{"compound": "Y6AlGaC2", "space_group": "Fm-3m", "system": "1 + 1 superlattice", "method": "SevenNet-l3i5 (machine-learned potential)", "volume [Å³ per atom]": 23}
{"compound": "SnSeTe", "system": "sheet, two layers, turned 180°, Te over Se", "method": "revPBE+D3(BJ)", "calculated band gap [eV]": 0.0}
{"compound": "Ga2SeS", "system": "ultrathin sheet, bilayer, parallel stacking, S over Se", "method": "PBE+D3(BJ)", "lattice constant a [Å]": 3.689, "mean distance to the nearest neighbour [Å]": 2.419, "height between the outermost atoms [Å]": 13.24, "spacing of the two layers' centres [Å]": 8.486}
{"compound": "zirconium(IV) sulfide", "system": "ultrathin sheet, bilayer, 0° twist, S atop S", "method": "HSEsol", "electron affinity [eV]": 5.2}
{"compound": "Cu4O2SeS", "space_group": "P2", "system": "(1,1) superlattice", "method": "MACE-MPA-0 (machine-learned potential)", "remark": "doubtful", "bulk modulus [GPa]": 85}
{"compound": "TiVCo4Sn2", "space_group": "P4/nmm", "system": "2 + 2 superlattice", "method": "DFT-PBEsol", "density [g/cm³]": 8.930, "mean distance to the nearest neighbour [Å]": 2.580, "lattice constant a [Å]": 4.222, "lattice constant c [Å]": 11.94, "mean distance from Ti to its 8 nearest neighbours [Å]": 2.595, "mean distance from V to its 8 nearest neighbours [Å]": 2.575}
{"compound": "CdZn3SeSTe2", "space_group": "P3m1", "system": "(1,1) superlattice", "method": "DFT (LDA)", "density [g/cm³]": 5.652, "mean distance to the nearest neighbour [Å]": 2.472, "lattice constant a [Å]": 4.090, "lattice constant c [Å]": 13.68, "mean distance from Se to its 4 nearest neighbours [Å]": 2.453, "mean distance from S to its 4 nearest neighbours [Å]": 2.443}
{"compound": "GaS", "system": "sheet, two layers, turned 180°, S over a hollow", "method": "HSE06@PBE", "electron affinity [eV]": 3.6}